According to PBEsol, Reuss's bound at 300 K, tetragonal LiPdH [P4/mmm, No. 123] has a PBEsol Reuss bulk modulus K_R at 300 K of 69 GPa.